Relaxed structures from a DFT study of interstitial He at the 1/2⟨110⟩ edge dislocation in Rh (Fm-3m)

They can include metastable forms and reference structures, such as a clean host or a free molecule. Learned potentials proposed many of the starting structures, and made any amorphous part.

The defect in the dipole's cell (HeRh744), relaxed in PBEsol with the first 506 atoms held:
745
Lattice="41.6992 0 0 0.0692 26.1953 2.3156 0 0 9.2623" pbc="T T T"
Rh 16.78 1.034 0.742
Rh 14 1.176 0.719
Rh 38.925 1.153 0.724
Rh 0.006 1.285 0.7
Rh 11.214 1.309 0.691
Rh 2.791 1.379 0.671
Rh 5.601 1.407 0.656
Rh 8.422 1.389 0.664
Rh 22.491 7.32 0.716
Rh 25.157 7.276 0.715
Rh 27.825 7.275 0.715
Rh 30.493 7.317 0.715
Rh 19.832 7.403 0.717
Rh 33.156 7.396 0.716
Rh 17.188 7.516 0.725
Rh 35.806 7.503 0.72
Rh 38.43 7.634 0.739
Rh 19.55 0.901 0.766
Rh 14.578 7.658 0.751
Rh 12.017 7.824 0.811
Rh 41.007 7.792 0.788
Rh 1.848 7.905 0.868
Rh 4.384 7.889 0.949
Rh 9.481 7.899 0.9
Rh 6.939 7.875 0.963
Rh 7.033 3.547 1.344
Rh 12.718 3.399 1.441
Rh 1.308 3.503 1.411
Rh 9.903 3.521 1.391
Rh 4.162 3.551 1.354
Rh 23.738 2.932 1.529
Rh 20.998 3.008 1.517
Rh 18.252 3.119 1.499
Rh 37.447 3.234 1.481
Rh 15.493 3.253 1.474
Rh 40.213 3.371 1.452
Rh 21.224 9.548 1.485
Rh 23.859 9.484 1.477
Rh 26.498 9.463 1.474
Rh 29.138 9.481 1.477
Rh 31.776 9.541 1.483
Rh 18.597 9.649 1.496
Rh 34.407 9.638 1.492
Rh 15.987 9.783 1.515
Rh 37.022 9.764 1.509
Rh 13.395 9.936 1.548
Rh 39.62 9.91 1.537
Rh 18.775 16.253 1.508
Rh 16.181 16.405 1.539
Rh 0.509 10.043 1.577
Rh 3.093 10.103 1.615
Rh 5.663 10.103 1.632
Rh 8.229 10.099 1.623
Rh 10.809 10.058 1.59
Rh 13.569 16.535 1.557
Rh 0.388 16.619 1.567
Rh 10.941 16.633 1.568
Rh 3.026 16.684 1.574
Rh 5.665 16.708 1.577
Rh 8.304 16.691 1.575
Rh 5.607 5.671 1.94
Rh 2.731 5.662 2.002
Rh 8.459 5.662 1.965
Rh 11.401 5.601 2.108
Rh 16.992 5.339 2.244
Rh 35.967 5.327 2.25
Rh 14.24 5.472 2.208
Rh 38.702 5.452 2.223
Rh 41.498 5.583 2.156
Rh 22.575 11.704 2.241
Rh 20.159 18.365 2.249
Rh 7.062 25.436 2.25
Rh 22.426 5.138 2.272
Rh 25.132 5.09 2.277
Rh 27.836 5.09 2.277
Rh 30.541 5.136 2.273
Rh 19.714 5.225 2.262
Rh 33.25 5.219 2.264
Rh 19.958 11.789 2.258
Rh 17.351 11.916 2.278
Rh 38.263 12.043 2.299
Rh 14.754 12.065 2.305
Rh 12.157 12.201 2.336
Rh 40.862 12.181 2.328
Rh 17.592 18.531 2.305
Rh 14.976 18.669 2.328
Rh 1.667 18.846 2.336
Rh 12.33 18.779 2.334
Rh 4.334 18.893 2.336
Rh 7.002 18.897 2.336
Rh 9.669 18.858 2.336
Rh 18.145 25.012 2.33
Rh 15.367 25.154 2.306
Rh 12.598 25.284 2.283
Rh 40.458 25.262 2.287
Rh 1.52 25.368 2.266
Rh 4.286 25.429 2.251
Rh 9.834 25.385 2.261
Rh 1.765 12.274 2.36
Rh 4.365 12.309 2.383
Rh 6.959 12.308 2.386
Rh 9.555 12.281 2.368
Rh 20.931 24.876 2.357
Rh 15.391 1.105 3.046
Rh 12.607 1.247 3.021
Rh 40.314 1.221 3.028
Rh 1.398 1.339 3
Rh 4.191 1.401 2.976
Rh 7.014 1.404 2.972
Rh 9.82 1.358 2.991
Rh 23.824 7.293 3.031
Rh 26.491 7.27 3.03
Rh 29.16 7.291 3.031
Rh 21.16 7.357 3.032
Rh 31.826 7.352 3.031
Rh 34.484 7.447 3.033
Rh 18.507 7.456 3.035
Rh 15.878 7.583 3.05
Rh 37.122 7.566 3.042
Rh 21.312 13.932 3.018
Rh 20.932 0.843 3.093
Rh 18.166 0.966 3.069
Rh 13.291 7.742 3.093
Rh 39.725 7.71 3.074
Rh 0.58 7.864 3.14
Rh 18.713 14.05 3.051
Rh 16.117 14.2 3.079
Rh 13.514 14.338 3.102
Rh 0.423 14.427 3.116
Rh 10.9 14.44 3.12
Rh 3.044 14.491 3.131
Rh 5.663 14.512 3.139
Rh 8.281 14.496 3.134
Rh 16.527 20.783 3.133
Rh 13.798 20.905 3.111
Rh 0.26 20.987 3.099
Rh 11.084 21.003 3.098
Rh 2.967 21.057 3.092
Rh 5.671 21.086 3.089
Rh 8.376 21.067 3.091
Rh 3.115 7.908 3.229
Rh 10.748 7.88 3.169
Rh 19.302 20.645 3.183
Rh 5.66 7.875 3.282
Rh 8.213 7.888 3.255
Rh 2.727 3.541 3.696
Rh 5.598 3.55 3.658
Rh 8.47 3.543 3.677
Rh 11.318 3.47 3.736
Rh 22.369 2.965 3.84
Rh 19.627 3.06 3.824
Rh 16.875 3.184 3.803
Rh 14.108 3.325 3.774
Rh 38.828 3.302 3.783
Rh 41.604 3.441 3.75
Rh 22.541 9.511 3.796
Rh 25.179 9.468 3.791
Rh 27.818 9.467 3.79
Rh 30.457 9.506 3.795
Rh 19.909 9.594 3.805
Rh 33.093 9.586 3.803
Rh 17.29 9.713 3.82
Rh 35.717 9.698 3.815
Rh 38.323 9.835 3.837
Rh 14.689 9.859 3.846
Rh 20.069 16.18 3.804
Rh 17.48 16.331 3.841
Rh 1.567 23.199 3.843
Rh 9.782 23.215 3.841
Rh 4.304 23.256 3.836
Rh 7.043 23.263 3.835
Rh 12.102 10.006 3.884
Rh 40.914 9.983 3.872
Rh 1.802 10.084 3.913
Rh 4.38 10.106 3.942
Rh 6.945 10.101 3.946
Rh 9.517 10.087 3.924
Rh 14.877 16.474 3.865
Rh 12.256 16.589 3.879
Rh 40.77 16.573 3.879
Rh 1.706 16.656 3.886
Rh 4.346 16.701 3.892
Rh 6.985 16.704 3.892
Rh 9.623 16.667 3.887
Rh 18.038 22.864 3.904
Rh 15.274 23.003 3.876
Rh 12.524 23.124 3.856
Rh 9.921 5.642 4.338
Rh 4.181 5.672 4.271
Rh 7.027 5.668 4.258
Rh 1.252 5.631 4.398
Rh 15.623 5.404 4.545
Rh 12.839 5.542 4.488
Rh 40.089 5.519 4.515
Rh 23.779 5.109 4.591
Rh 26.484 5.084 4.593
Rh 29.188 5.107 4.591
Rh 21.071 5.178 4.583
Rh 31.895 5.173 4.585
Rh 18.355 5.279 4.57
Rh 34.607 5.27 4.573
Rh 37.33 5.388 4.554
Rh 21.266 11.741 4.565
Rh 23.885 11.679 4.55
Rh 18.653 11.848 4.583
Rh 16.052 11.989 4.606
Rh 13.456 12.138 4.636
Rh 39.562 12.115 4.629
Rh 18.882 18.449 4.597
Rh 16.289 18.604 4.635
Rh 13.655 18.728 4.648
Rh 16.755 25.083 4.633
Rh 13.981 25.221 4.61
Rh 0.14 25.319 4.592
Rh 11.216 25.34 4.587
Rh 2.901 25.405 4.573
Rh 5.673 25.44 4.565
Rh 8.449 25.417 4.569
Rh 0.464 12.235 4.659
Rh 10.856 12.248 4.668
Rh 3.066 12.298 4.689
Rh 5.662 12.311 4.703
Rh 8.256 12.3 4.695
Rh 0.334 18.808 4.651
Rh 11.001 18.823 4.651
Rh 3 18.874 4.652
Rh 5.669 18.9 4.652
Rh 8.336 18.883 4.652
Rh 19.538 24.941 4.658
Rh 0.006 1.285 5.331
Rh 11.214 1.309 5.322
Rh 2.791 1.379 5.302
Rh 5.601 1.407 5.287
Rh 8.422 1.389 5.295
Rh 22.491 7.32 5.347
Rh 25.157 7.276 5.346
Rh 27.825 7.275 5.346
Rh 30.493 7.317 5.347
Rh 19.832 7.403 5.348
Rh 33.156 7.396 5.347
Rh 20.012 13.984 5.35
Rh 19.55 0.901 5.397
Rh 16.78 1.034 5.373
Rh 14 1.176 5.35
Rh 38.925 1.153 5.355
Rh 17.188 7.516 5.356
Rh 35.806 7.503 5.351
Rh 38.43 7.634 5.37
Rh 14.578 7.658 5.382
Rh 12.017 7.824 5.443
Rh 41.007 7.792 5.419
Rh 17.415 14.124 5.381
Rh 14.817 14.272 5.407
Rh 12.208 14.394 5.427
Rh 40.813 14.378 5.423
Rh 1.733 14.465 5.44
Rh 9.59 14.474 5.443
Rh 15.16 20.847 5.436
Rh 1.614 21.026 5.41
Rh 9.729 21.04 5.409
Rh 12.44 20.958 5.419
Rh 4.32 21.077 5.406
Rh 7.023 21.083 5.405
Rh 1.848 7.905 5.5
Rh 9.481 7.899 5.531
Rh 4.354 14.506 5.452
Rh 6.972 14.509 5.454
Rh 17.906 20.715 5.468
Rh 4.384 7.889 5.58
Rh 6.939 7.875 5.594
Rh 1.308 3.503 6.042
Rh 7.033 3.547 5.975
Rh 9.903 3.521 6.022
Rh 4.162 3.551 5.985
Rh 20.998 3.008 6.148
Rh 18.252 3.119 6.13
Rh 37.447 3.234 6.112
Rh 15.493 3.252 6.105
Rh 12.718 3.399 6.072
Rh 40.213 3.371 6.083
Rh 21.224 9.548 6.116
Rh 23.859 9.484 6.108
Rh 26.498 9.463 6.105
Rh 29.138 9.481 6.108
Rh 31.776 9.541 6.114
Rh 18.597 9.649 6.127
Rh 34.407 9.638 6.123
Rh 15.987 9.783 6.147
Rh 37.022 9.764 6.14
Rh 18.775 16.253 6.139
Rh 5.673 23.266 6.15
Rh 23.738 2.932 6.16
Rh 13.395 9.936 6.179
Rh 39.62 9.91 6.169
Rh 0.509 10.043 6.208
Rh 3.093 10.103 6.246
Rh 10.809 10.058 6.221
Rh 16.181 16.405 6.17
Rh 13.569 16.535 6.188
Rh 0.388 16.619 6.198
Rh 10.941 16.633 6.199
Rh 3.026 16.684 6.205
Rh 5.665 16.708 6.208
Rh 8.304 16.691 6.206
Rh 19.427 22.79 6.237
Rh 16.654 22.935 6.205
Rh 13.897 23.066 6.181
Rh 0.198 23.155 6.166
Rh 2.935 23.233 6.154
Rh 8.413 23.245 6.153
Rh 11.152 23.174 6.163
Rh 5.663 10.103 6.263
Rh 8.229 10.099 6.254
Rh 2.731 5.662 6.633
Rh 5.607 5.671 6.571
Rh 8.459 5.662 6.597
Rh 11.401 5.601 6.739
Rh 14.24 5.472 6.839
Rh 41.498 5.583 6.787
Rh 22.426 5.138 6.903
Rh 25.132 5.09 6.908
Rh 27.836 5.09 6.908
Rh 30.541 5.136 6.904
Rh 19.714 5.225 6.893
Rh 33.25 5.219 6.895
Rh 16.992 5.339 6.875
Rh 35.967 5.327 6.881
Rh 38.702 5.452 6.854
Rh 22.575 11.704 6.872
Rh 19.958 11.789 6.889
Rh 17.351 11.916 6.909
Rh 38.263 12.043 6.93
Rh 14.754 12.065 6.936
Rh 20.159 18.365 6.88
Rh 17.592 18.531 6.936
Rh 15.367 25.154 6.937
Rh 12.598 25.284 6.914
Rh 40.458 25.262 6.919
Rh 1.52 25.368 6.897
Rh 4.286 25.429 6.883
Rh 7.062 25.436 6.881
Rh 9.834 25.385 6.892
Rh 12.157 12.201 6.967
Rh 40.862 12.181 6.959
Rh 1.765 12.274 6.991
Rh 4.365 12.309 7.014
Rh 6.959 12.308 7.017
Rh 9.555 12.281 6.999
Rh 14.976 18.669 6.959
Rh 1.667 18.846 6.967
Rh 12.33 18.779 6.965
Rh 4.334 18.893 6.967
Rh 7.002 18.897 6.967
Rh 9.669 18.858 6.967
Rh 20.931 24.876 6.988
Rh 18.145 25.012 6.961
Rh 1.398 1.339 7.631
Rh 4.191 1.401 7.607
Rh 7.014 1.404 7.603
Rh 9.82 1.358 7.622
Rh 21.312 13.932 7.649
Rh 20.932 0.843 7.724
Rh 18.166 0.966 7.7
Rh 15.391 1.105 7.677
Rh 12.607 1.247 7.652
Rh 40.314 1.221 7.659
Rh 23.824 7.293 7.662
Rh 26.491 7.27 7.661
Rh 29.16 7.291 7.662
Rh 21.16 7.357 7.663
Rh 31.826 7.352 7.662
Rh 34.484 7.447 7.663
Rh 18.507 7.456 7.666
Rh 15.878 7.583 7.681
Rh 37.122 7.566 7.673
Rh 13.291 7.742 7.723
Rh 39.725 7.71 7.705
Rh 18.713 14.05 7.682
Rh 16.117 14.2 7.711
Rh 13.514 14.338 7.733
Rh 0.423 14.427 7.747
Rh 13.798 20.905 7.742
Rh 0.26 20.987 7.73
Rh 11.084 21.003 7.729
Rh 2.967 21.057 7.723
Rh 5.671 21.086 7.721
Rh 8.376 21.067 7.722
Rh 0.58 7.864 7.771
Rh 10.748 7.88 7.8
Rh 10.9 14.44 7.751
Rh 3.044 14.491 7.762
Rh 5.663 14.512 7.77
Rh 8.281 14.496 7.765
Rh 19.302 20.645 7.814
Rh 16.527 20.783 7.764
Rh 3.115 7.909 7.86
Rh 5.66 7.875 7.913
Rh 8.213 7.888 7.885
Rh 2.727 3.541 8.327
Rh 5.598 3.55 8.288
Rh 8.47 3.543 8.308
Rh 16.874 3.183 8.434
Rh 14.108 3.325 8.405
Rh 38.828 3.302 8.414
Rh 41.604 3.441 8.381
Rh 11.318 3.469 8.366
Rh 22.541 9.511 8.427
Rh 25.179 9.468 8.421
Rh 27.818 9.467 8.421
Rh 30.457 9.506 8.426
Rh 19.909 9.594 8.436
Rh 33.093 9.586 8.434
Rh 35.717 9.698 8.446
Rh 20.069 16.18 8.434
Rh 22.369 2.965 8.471
Rh 19.627 3.06 8.455
Rh 17.29 9.713 8.451
Rh 38.323 9.835 8.468
Rh 14.689 9.859 8.477
Rh 12.102 10.006 8.515
Rh 40.914 9.983 8.503
Rh 1.802 10.084 8.544
Rh 17.48 16.331 8.471
Rh 14.877 16.474 8.496
Rh 12.256 16.589 8.51
Rh 40.77 16.573 8.51
Rh 1.706 16.656 8.517
Rh 4.346 16.701 8.523
Rh 6.985 16.704 8.523
Rh 9.623 16.667 8.518
Rh 18.038 22.864 8.535
Rh 15.274 23.003 8.507
Rh 12.524 23.124 8.487
Rh 1.567 23.199 8.474
Rh 9.782 23.215 8.472
Rh 4.304 23.256 8.467
Rh 7.043 23.263 8.466
Rh 4.38 10.106 8.573
Rh 6.945 10.101 8.577
Rh 9.517 10.087 8.555
Rh 4.181 5.672 8.902
Rh 7.027 5.668 8.889
Rh 1.251 5.631 9.029
Rh 9.921 5.642 8.969
Rh 12.839 5.542 9.119
Rh 40.089 5.519 9.145
Rh 23.779 5.109 9.221
Rh 26.484 5.084 9.224
Rh 29.188 5.107 9.222
Rh 21.071 5.178 9.214
Rh 31.895 5.173 9.216
Rh 18.355 5.279 9.201
Rh 34.607 5.27 9.204
Rh 15.623 5.404 9.176
Rh 37.33 5.388 9.185
Rh 21.266 11.741 9.196
Rh 23.885 11.679 9.181
Rh 18.653 11.848 9.214
Rh 16.052 11.989 9.237
Rh 18.882 18.449 9.228
Rh 13.981 25.221 9.241
Rh 0.14 25.319 9.223
Rh 11.216 25.34 9.218
Rh 2.901 25.405 9.204
Rh 5.673 25.44 9.196
Rh 8.449 25.417 9.2
Rh 13.456 12.138 9.266
Rh 39.562 12.115 9.259
Rh 0.464 12.235 9.29
Rh 10.856 12.248 9.299
Rh 3.066 12.298 9.32
Rh 5.662 12.311 9.334
Rh 8.256 12.3 9.326
Rh 16.289 18.604 9.266
Rh 13.655 18.728 9.279
Rh 0.334 18.808 9.282
Rh 11.001 18.823 9.282
Rh 3 18.874 9.282
Rh 5.669 18.9 9.283
Rh 8.336 18.883 9.282
Rh 19.538 24.941 9.289
Rh 16.755 25.083 9.264
Rh 20.012 13.984 9.981
Rh 17.415 14.124 10.012
Rh 14.817 14.272 10.038
Rh 1.614 21.026 10.041
Rh 9.729 21.04 10.04
Rh 12.44 20.958 10.05
Rh 4.32 21.078 10.036
Rh 7.023 21.083 10.036
Rh 12.208 14.394 10.057
Rh 40.813 14.378 10.054
Rh 1.733 14.465 10.071
Rh 4.354 14.506 10.083
Rh 6.972 14.509 10.085
Rh 9.59 14.474 10.074
Rh 17.906 20.715 10.099
Rh 15.16 20.847 10.066
Rh 16.654 22.935 10.836
Rh 13.897 23.066 10.812
Rh 0.198 23.155 10.796
Rh 2.935 23.233 10.785
Rh 8.413 23.245 10.784
Rh 11.152 23.174 10.794
Rh 5.673 23.266 10.781
Rh 19.427 22.79 10.867
Rh 36.156 1.025 0.739
Rh 25.083 0.739 0.797
Rh 27.864 0.725 0.792
Rh 22.31 0.801 0.789
Rh 30.628 0.781 0.775
Rh 33.388 0.894 0.754
Rh 23.939 16.065 1.44
Rh 26.506 16.059 1.43
Rh 29.071 16.052 1.442
Rh 26.48 2.9 1.53
Rh 29.215 2.924 1.526
Rh 31.95 3.001 1.513
Rh 34.694 3.111 1.497
Rh 21.359 16.121 1.47
Rh 31.658 16.114 1.478
Rh 34.25 16.25 1.51
Rh 36.845 16.39 1.539
Rh 39.458 16.516 1.556
Rh 25.227 18.28 2.119
Rh 27.782 18.284 2.123
Rh 25.194 11.661 2.232
Rh 27.812 11.658 2.233
Rh 30.433 11.697 2.244
Rh 30.304 18.235 2.205
Rh 22.691 18.266 2.179
Rh 33.053 11.781 2.259
Rh 35.662 11.901 2.277
Rh 32.859 18.379 2.257
Rh 35.446 18.523 2.303
Rh 38.066 18.651 2.323
Rh 40.709 18.76 2.332
Rh 32.146 24.864 2.333
Rh 34.934 25.011 2.316
Rh 37.702 25.142 2.302
Rh 23.707 24.797 2.388
Rh 26.528 24.758 2.389
Rh 29.355 24.759 2.363
Rh 37.542 1.092 3.048
Rh 23.912 13.869 2.994
Rh 26.506 13.855 2.986
Rh 29.102 13.864 2.998
Rh 31.704 13.922 3.025
Rh 31.309 20.46 2.982
Rh 26.476 0.725 3.111
Rh 29.25 0.742 3.1
Rh 23.694 0.767 3.111
Rh 32.006 0.833 3.078
Rh 34.772 0.96 3.062
Rh 34.307 14.045 3.051
Rh 36.905 14.182 3.075
Rh 39.509 14.318 3.097
Rh 33.914 20.643 3.107
Rh 36.586 20.771 3.102
Rh 39.275 20.888 3.101
Rh 22.18 20.539 3.32
Rh 25.036 20.5 3.437
Rh 27.844 20.488 3.444
Rh 25.224 16.061 3.747
Rh 27.787 16.052 3.747
Rh 25.109 2.913 3.845
Rh 27.848 2.905 3.844
Rh 30.582 2.956 3.835
Rh 33.321 3.053 3.821
Rh 36.069 3.172 3.805
Rh 22.651 16.083 3.768
Rh 30.363 16.075 3.777
Rh 32.958 16.167 3.806
Rh 35.547 16.321 3.843
Rh 38.15 16.455 3.864
Rh 20.816 22.722 3.942
Rh 32.257 22.72 3.919
Rh 35.054 22.869 3.88
Rh 37.798 22.993 3.866
Rh 40.534 23.107 3.855
Rh 23.632 22.643 4.003
Rh 26.489 22.624 4.023
Rh 29.34 22.639 3.967
Rh 26.497 18.291 4.424
Rh 26.503 11.654 4.546
Rh 29.037 18.249 4.486
Rh 21.427 18.301 4.532
Rh 23.956 18.261 4.459
Rh 31.593 18.271 4.547
Rh 29.123 11.672 4.553
Rh 31.744 11.732 4.567
Rh 34.359 11.838 4.582
Rh 36.963 11.972 4.603
Rh 34.146 18.454 4.604
Rh 36.752 18.586 4.632
Rh 39.384 18.71 4.645
He 30.322 20.507 4.565
Rh 33.545 24.941 4.64
Rh 36.319 25.079 4.625
Rh 39.082 25.205 4.61
Rh 22.314 24.832 4.69
Rh 25.106 24.778 4.708
Rh 27.929 24.759 4.71
Rh 30.751 24.792 4.661
Rh 22.611 13.893 5.32
Rh 25.209 13.856 5.303
Rh 27.802 13.852 5.305
Rh 30.403 13.885 5.327
Rh 25.076 0.748 5.433
Rh 27.866 0.723 5.424
Rh 22.308 0.802 5.42
Rh 30.626 0.781 5.405
Rh 33.385 0.891 5.384
Rh 36.156 1.025 5.37
Rh 33.007 13.976 5.354
Rh 35.606 14.114 5.38
Rh 38.205 14.253 5.402
Rh 32.58 20.548 5.448
Rh 35.243 20.709 5.417
Rh 37.918 20.831 5.418
Rh 40.618 20.94 5.415
Rh 20.712 20.583 5.552
Rh 23.62 20.508 5.706
Rh 26.431 20.498 5.771
Rh 29.108 20.451 5.936
Rh 31.951 3.001 6.144
Rh 34.693 3.11 6.128
Rh 29.074 16.049 6.078
Rh 21.359 16.121 6.101
Rh 23.938 16.064 6.07
Rh 26.506 16.056 6.06
Rh 31.661 16.112 6.109
Rh 34.248 16.25 6.144
Rh 26.481 2.9 6.16
Rh 29.216 2.925 6.156
Rh 36.845 16.39 6.17
Rh 39.458 16.517 6.188
Rh 30.832 22.612 6.243
Rh 33.661 22.797 6.207
Rh 36.426 22.934 6.191
Rh 39.165 23.05 6.176
Rh 25.05 22.637 6.334
Rh 22.217 22.667 6.287
Rh 27.867 22.65 6.356
Rh 30.313 18.249 6.815
Rh 22.69 18.264 6.811
Rh 25.221 18.275 6.751
Rh 27.765 18.266 6.771
Rh 25.194 11.661 6.863
Rh 27.813 11.659 6.864
Rh 30.434 11.696 6.876
Rh 33.053 11.781 6.891
Rh 35.662 11.903 6.907
Rh 32.849 18.374 6.894
Rh 35.439 18.524 6.938
Rh 34.934 25.011 6.948
Rh 37.701 25.143 6.933
Rh 38.063 18.65 6.955
Rh 40.707 18.761 6.964
Rh 23.705 24.8 7.019
Rh 26.498 24.781 7.039
Rh 29.351 24.754 6.997
Rh 32.14 24.862 6.961
Rh 23.911 13.869 7.625
Rh 26.505 13.853 7.617
Rh 29.102 13.863 7.63
Rh 26.477 0.721 7.743
Rh 29.246 0.74 7.733
Rh 23.691 0.768 7.745
Rh 32.006 0.831 7.71
Rh 34.772 0.96 7.693
Rh 37.541 1.09 7.678
Rh 31.705 13.924 7.656
Rh 34.305 14.046 7.684
Rh 36.905 14.183 7.707
Rh 39.509 14.318 7.728
Rh 33.847 20.644 7.74
Rh 36.564 20.772 7.734
Rh 39.264 20.887 7.732
Rh 31.028 20.502 7.844
Rh 22.18 20.537 7.95
Rh 25.045 20.497 8.067
Rh 27.809 20.489 8.125
Rh 36.069 3.172 8.436
Rh 22.651 16.082 8.4
Rh 25.224 16.058 8.378
Rh 27.789 16.054 8.383
Rh 30.364 16.076 8.407
Rh 32.951 16.178 8.442
Rh 25.112 2.909 8.476
Rh 27.849 2.904 8.474
Rh 30.582 2.955 8.467
Rh 33.32 3.052 8.452
Rh 35.544 16.321 8.474
Rh 38.149 16.456 8.495
Rh 32.269 22.718 8.526
Rh 35.045 22.867 8.512
Rh 37.796 22.992 8.498
Rh 40.533 23.106 8.486
Rh 23.636 22.642 8.633
Rh 29.431 22.557 8.593
Rh 20.817 22.721 8.573
Rh 26.455 22.636 8.673
Rh 23.955 18.261 9.091
Rh 26.497 18.276 9.066
Rh 29.049 18.267 9.095
Rh 26.503 11.655 9.177
Rh 29.123 11.671 9.185
Rh 31.744 11.733 9.199
Rh 34.359 11.838 9.213
Rh 36.963 11.971 9.234
Rh 21.426 18.3 9.163
Rh 31.578 18.294 9.181
Rh 34.144 18.454 9.231
Rh 39.082 25.204 9.241
Rh 36.75 18.588 9.261
Rh 39.383 18.71 9.276
Rh 27.95 24.739 9.324
Rh 22.314 24.831 9.321
Rh 25.101 24.783 9.347
Rh 30.748 24.802 9.289
Rh 33.542 24.94 9.271
Rh 36.318 25.078 9.255
Rh 27.801 13.849 9.936
Rh 25.209 13.857 9.934
Rh 22.612 13.893 9.952
Rh 30.403 13.889 9.956
Rh 33.006 13.98 9.987
Rh 35.606 14.109 10.01
Rh 38.206 14.252 10.033
Rh 32.527 20.568 10.028
Rh 35.225 20.709 10.048
Rh 40.617 20.94 10.045
Rh 37.915 20.831 10.051
Rh 20.72 20.582 10.185
Rh 23.63 20.508 10.336
Rh 26.464 20.491 10.405
Rh 29.368 20.485 10.374
Rh 33.661 22.801 10.84
Rh 36.425 22.932 10.818
Rh 39.166 23.05 10.806
Rh 30.843 22.64 10.861
Rh 22.221 22.666 10.917
Rh 25.057 22.628 10.974
Rh 27.944 22.594 10.956
